Q: What does DFT (r2SCAN) give for Hf₃Fe₂Rh₃Sn₃ (Imm2, orthorhombic)?
A: The formation energy is -0.6 eV per atom.

Task: estimate the DFT (r2SCAN) result for Ba₄TiIr₂O₁₂ (P6₃mc, hexagonal).
Answer: modulus of rigidity 59 GPa and Young's modulus 151 GPa